DFT results

crystal; system; method; remark; log10(P in mol/m/s/Pa) for the given cell, dilute-gas regime, 25 °C
porous carbon-doped oxide (SiCOH) with a methyl-to-silicon ratio of 2:3 (Si27C18O45H54 supercell); one HCl molecule, diffusion bottleneck in a single cell, its center 3.18 Å from the closest atom of the guest-free glass, closest contact d(H···H) = 2.12 Å; transition-state theory on r2SCAN+rVV10; "not checked against measurements; the glass is a bond-switching model; may hold only below about 10^5 Pa; the top is approximate, as no saddle converged; uncertain by an order of magnitude or more; a real film may be far more permeable"; -11.1